Simulation summary

orthorhombic Ir5MnZr6 in Cmmm, #65 by r²SCAN => Zr-4d N(E_F) per eV per Zr atom 0.57, Mn-3d N(E_F) per eV per Mn atom 1.21, Ir-5d N(E_F) per eV per Ir atom 0.59
monoclinic VTiCrS4 in Cm, #8 by r²SCAN => n(Cr 3d) per atom summed over filled states 4.8, centre of gravity of the occupied Cr 3d states with respect to the top of the valence band -3.20 eV, n(Ti 3d) per atom summed over filled states 2.7, centre of gravity of the occupied Ti 3d states with respect to the top of the valence band -3.09 eV, n(V 3d) per atom summed over filled states 3.8, centre of gravity of the occupied V 3d states with respect to the top of the valence band -1.94 eV